Compound  Symmetry  Case  Theory  Remark  Result
gas-phase dissociative electron attachment e⁻ + Te(OH)(OMe) → Te(OH) + OCH3⁻  -  -  r2SCAN-D4//ωB97X-D3(BJ)  not checked against measurements  reaction threshold energy from thermochemistry at 0 K 0.79 eV
RuAl  Pm-3m  (6 -1 1) surface, unreconstructed, vicinal to Al-ended (100), second lowest-energy edge termination in PBEsol at midway chemical potentials, whose least coordinated atom is Al with 4 neighbours, with 1 more Al atom per period than the crystal and its terraces would have  r2SCAN+rVV10 on rescaled PBEsol geometries  not checked against measurements  work function φ 3.68 eV
3L MoSe2/WSe2/WSe2 (bottom → top, AbA BaB AbA)  -  stacking listed bottom to top, anions in uppercase, layers strained to a common in-plane lattice constant  r2SCAN+rVV10  not checked against measurements  distance between neighboring atomic planes at the interface of layers 1 and 2 from the bottom 3.259 angstrom; distance between neighboring atomic planes at the interface of layers 2 and 3 from the bottom 3.265 angstrom
Ir 3-mer on monolayer hexagonal BN  -  best structure from the search, no reaction with the substrate  r2SCAN+rVV10  this method missed its lab check  −E_form per atom of the adsorbed cluster, relative to isolated adatoms (positive = stable) 2.30 eV; binding energy of one atom to the rest of the adsorbed cluster, relative to an isolated adatom (positive if bound) 3.68 eV; formation energy per atom relative to the bulk metal 4.22 eV; Eb/n relative to isolated gas-phase atoms (positive = bound) 3.36 eV
Si3N4  -  recoiling Si atom, β-Si3N4 structure, bonded to 4 N, 182-atom cell at 0 K, kicked along [0.23 0.03 -0.26 1], 60° from pointing at a bonded neighbour, on a line that passes 1.2 Å from the N atom 3.4 Å ahead, one trajectory after a recoil of 35.7 eV  PBEsol on r2SCAN geometries  not checked against measurements  excess potential energy ΔE_pot over the pristine lattice at the trajectory's highest-energy snapshot 26.92 eV
substitutional O at the Rh site 2.3 Å below the Al/Rh-terminated RhAl(110) surface  -  oxygen relaxes away from the ideal site  BEEF-vdW on rescaled rev-vdW-DF2 geometries  the same calculation in rev-vdW-DF2 missed its lab check on pure metals; metastable, as the impurity lies over 1 eV lower away from the site; reference state: run without spin, though it may be magnetic  segregation energy relative to the equivalent site 4.3 Å below the surface (negative if this site is favored) -0.48 eV
unsupported 5-cation-layer Hf0.5Zr0.5O2 (-111) slab cleaved from the monoclinic P21/c phase  -  1×2 slab model, Hf and Zr on alternating atomic planes, nothing adsorbed  r2SCAN+rVV10  not checked against measurements; the k-mesh can miss a band edge  EA (bulk band edge, mean of both faces) 2.95 eV
shorted SrRuO3(001)/BaTiO3(001)/SrRuO3(001) MFM stack (tetragonal P4mm ferroelectric, RuO2 electrode termination)  -  17 cation planes thick, ending in BaO, cubic perovskite SrRuO3 strained to fit the film, abrupt single-domain model, with La in place of all the outermost cations at its top interface, polarized away from the top interface, reached by spontaneous reversal from the opposite polarity  spin-polarized r2SCAN+rVV10 on geometries relaxed without spin  the same calculation in HSE06 missed its lab check; sensitive to spin; a band edge is near the Fermi level in r2SCAN+rVV10, so carriers may spill into the film  Φn (P pointing away from the interface) 0.14 eV; electron Schottky barrier height with polarization pointing toward the interface 0.09 eV; Φp (P pointing away from the interface) 2.08 eV; hole barrier Φh at the interface with positive bound polarization charge 2.13 eV
otherwise clean GaAs(001)-c(4×4)α  -  reaction PH3(g) + CH3* → PH2* + CH4(g) (exchange with a surface group; the molecule's H atom bonds to the surface group's C atom, and the rest of the molecule stays on the surface) at a surface Ga atom, a neighbouring As bears H, the dimer is the middle one of its block, 1.28 nm² cell  RPBE//r2SCAN+rVV10  not checked against measurements  activation energy from the adsorbed state 1.52 eV; apparent activation energy (TS relative to the separated reactants) 1.37 eV; reverse activation energy from the adsorbed products 1.16 eV
gaseous OsOF4  -  name: tetrafluorooxoosmium  ωB97X-D3(BJ)  -  Os partial atomic charge (Hirshfeld) 0.86 e; O partial atomic charge (Hirshfeld) -0.11 e; Hirshfeld atomic charge of each F -0.19 e
α-Al2O3  R-3c  Si on Al's site next to interstitial O, in its lowest form at each charge  HSE06 hybrid DFT  not checked against measurements  Ω_rel for q = -1 with EF at the valence-band maximum 7.3 Å^3; trace of the relaxation volume tensor for q = -1, EF at the CBM -0.9 Å^3; ∂E^f/∂ε_biax, (001) plane, tensile ε > 0, q = -1, EF = VBM -351 meV/%; minimum ∂E_form/∂ε over orientations, uniaxial tension along [100] with lateral relaxation, charge state -1, Fermi level at Ev -144 meV/%; maximum strain derivative of the defect formation energy over orientations, uniaxial tension along [100], charge state -1, Fermi level at the VBM -95 meV/%
wurtzite AlN with Sr on 4.17% of the cation sites and Ti on 4.17% of the cation sites  -  stress-free, one quasi-random Al44Sr2Ti2N48 cell  r2SCAN+rVV10  -  cell volume per cation 21.53 Å^3; c/a ratio 1.593; mean u parameter 0.3832
Si-I  -  substitutional gold complexed with substitutional aluminum, total magnetization (μB): 1 for q = +1, 2 for q = 0  HISS + one-dimensional multiphonon theory with HSE06 coupling  the spin is unsure; the carrier changes its orbital on the way; from an extrapolated curve; such values missed their lab check badly, and real capture can be far faster  direct MPE hole capture cross section at room temperature (initial charge 0) 3.1e-14 cm²
amorphous In-Ga-Zn oxide (In:Ga:Zn = 2:1:2)  -  O atom (bonded to 1 In, 1 Ga and 1 Zn; 2.60 Å from the defect) at an O vacancy (charge +2; the missing O was bonded to 1 In and 2 Ga; nearest metals Ga at 2.6 Å, In at 2.7 Å, Ga at 2.8 Å, Zn at 3.3 Å and Ga at 3.3 Å)  r2SCAN meta-GGA  such values missed their lab check; a learned potential made the glass  NQCC C_Q for ¹⁷O 4.66 MHz; asymmetry ηQ of the quadrupole coupling tensor 0.42
gas-phase dissociative electron attachment e⁻ + YCl2(SMe) → YCl(SMe) + Cl⁻  -  -  ωB97M-V//ωB97X-D3(BJ)  not checked against measurements  reaction threshold energy from thermochemistry at 0 K 1.85 eV
bare W(110)  -  reaction Hf(MeCp)2Me(OMe) → Hf(MeCp)2(OMe)* + Me* (Hf(MeCp)2Me(OMe) = methoxo(methyl)bis(methylcyclopentadienyl)hafnium) at a full inhibitor layer of (dimethylamino)trimethylsilane (bound by SiMe3(NMe2) → SiC5H14N* + ½ H2; 2.0 per nm²), less one molecule per cell,, 1.48 nm² cell, gas at 10 Pa  transition-state theory on rev-vdW-DF2//r2SCAN+rVV10  not checked against measurements; from a constrained structure, not a true saddle; the product can fall back, so it assumes a further step that takes 1 s; with estimated vibrations  log10 of the net rate per site in s⁻¹ at 150 °C, ignoring competing reactions 1.3; log10 of the net rate per site in s⁻¹ at 250 °C, ignoring competing reactions 0.1; log10 of the net rate per site in s⁻¹ at 350 °C, ignoring competing reactions -2.6